Simulation summary

We ran LAK on r2SCAN geometries on a Ga atom (bonded to 4 O at 1.85 to 1.87 Å) in low-density amorphous structure of InGaZnO4 at 5.53 grams per cubic centimetre (sample 4, generated by quenching, no defect introduced) (remark: such values missed their lab check; a learned potential made the glass; the sign means little, as η is near 1) and found that its quadrupole coupling C_Q of ⁷¹Ga is 7.5 MHz.